Computed values

TaNi2P2 (P-3m1), (11-20) surface, 14.6 Å film / GGA-PBEsol / surface energy σ: 1.71 J m-2